DFT results

Within PBEsol, Cs4CuAg3Po4 (I-42m, tetragonal) (remark: doubtful: the gap is so narrow that the bands may be inverted) is found to have a me* of 0.06 mₑ.
Within SCAN+rVV10, Sr2SnI6 (C2/m, monoclinic) is found to have a me* of 0.67 mₑ.
Within PBEsol, BeZn4S3Te2 (R3m) is found to have a me* of 0.15 mₑ.
Cs3Rb5Se4 (Pm) was studied in PBEsol, where its me* equals 0.27 mₑ.
Within PBEsol, Rb2PdO2 (Cmc21, orthorhombic) is found to have a me* of 1.98 mₑ.
LiNbPtZn (F-43m, cubic) was studied in r2SCAN, where its me* equals 0.23 mₑ.
Within PBEsol, BaSrSeSO8 (P3m1, trigonal) is found to have a me* of 0.72 mₑ.
Rb2LiRhBr6 (P-3m1, trigonal) was studied in PBEsol, where its me* equals 0.99 mₑ.
Within r2SCAN+rVV10, GeSb2Se4 (R-3m, rhombohedral) (remark: doubtful: the gap is so narrow that the bands may be inverted) is found to have a me* of 0.15 mₑ.
ordered LiGeAs0.75P0.25 (R3m, rhombohedral) was studied in HSE06, where its me* equals 0.31 mₑ.
Al3B3P4As2 (P3m1, trigonal) was studied in r2SCAN, where its me* equals 0.40 mₑ.
Ca3Zn3BiP2H3 (R3, rhombohedral) was studied in r2SCAN, where its me* equals 0.43 mₑ.
Within r2SCAN, ordered CoPSe0.25S0.75 (R3, rhombohedral) is found to have a me* of 3.32 mₑ.
NaCl-type sodium bromide (-2% uniaxial strain along [110]) was studied in LDA+SOC, where its me* equals 0.30 mₑ.
CuCd2As2O8 (P-1) was studied in r2SCAN (remark: doubtful), where its me* equals 4.70 mₑ.
Within r2SCAN-L, InB3N3P (R3m, rhombohedral) is found to have a me* of 0.41 mₑ.